α-cristobalite SiO2(101) with 4.9 single silanols per nm², band of the O-H stretch of weakly hydrogen-bonded OH bonded to Si (the higher in wavenumber of 2 such; 2 modes per cell) at the reacting site before the step Mo(CO)6 → Mo(CO)5* + CO, 1.6 nm² cell / PBEsol (remark: such values missed their lab check in r2SCAN+rVV10) / harmonic wavenumber (intensity-weighted mean): 3586 cm-1